DFT results

We ran DFT (r2SCAN) on a neutral La vacancy defect (VLa) in LaScPd2 in P4/mmm (32-atom cell, from the pure elements) and found that its formation energy is 0.72 eV.
When a neutral Si vacancy defect (VSi) in Y2Rh3Si in R-3m (24-atom cell, from the pure elements) is calculated with DFT (PBEsol), the formation energy is 3.72 eV.